Simulation summary

[HSE06] SnGeAs4Se8, two-dimensional (2D) nanosheet (remark: doubtful: the step to a band edge, which was taken from another method's bands, may not hold here): ionisation energy = 5.41 eV
[PBE0@PBE] Ge4SSe2Te (Pm, #6), Pm order with 44% unlike pairs: computed energy band gap = 1.65 eV
[MACE-MPA-0 (machine-learned potential)] PdNiGeSi (Pm, #6): E_form = -0.45 eV per atom
[SevenNet-l3i5 (machine-learned potential)] CoTl3 (P42/mnm): volume per atom = 24.5 Å³ per atom
[PBE] MgGeN2 (P3m1) (remark: without LO-TO splitting): maximum zone-center phonon frequency (no LO-TO splitting) = 791 cm⁻¹
[PBEsol+D3] In4Se3S (P-3m1, #164), P-3m1 order with 17% unlike pairs (remark: doubtful: it includes the strain energy of another functional's geometry): E − E(P3m1 ordering) = 0.058 meV/atom
[r²SCAN] cubic NaTaO3 (Pm-3m) (remark: doubtful): frequency of the lowest Γ-point optical mode (negative values denote imaginary frequencies) = 43.98 cm⁻¹
[HSE06@PBE] ZnInPS (R3m, #160): computed energy band gap = 1.55 eV
[HSE06@PBE] Sn2InTaO6 (P4/mmm): computed minimum direct energy gap = 2.810 eV
[PET-OMAD-S+D3(BJ) (machine-learned potential)] ZrSiC2 (P63mc), -1.2% biaxial strain in the (0001) plane: volume per atom = 12.8 Å³ per atom
[GFN1-xTB (tight binding)] Ti3CN2 (P-3m1, #164), +1% biaxial strain in the (11-20) plane: strain energy per atom = 2.781 meV/atom, average in-plane stress (tensile positive) = 4.214 GPa
[PET-MAD-S 1.6 (machine-learned potential)] In2AlSbAs2 (Imm2, #44): frequency of the lowest Γ-point optical mode (negative values denote imaginary frequencies) = 47.89 cm⁻¹